DFT results

According to r2SCAN, In7Pb5 (Pmm2) (+1.5% biaxial strain in the (001) plane) has an atomic volume of 28.9 Å3/atom.
At the PBEsol level, V4AlB5 (Amm2) (at 4.5 GPa) shows an atomic volume of 9.2 Å3/atom.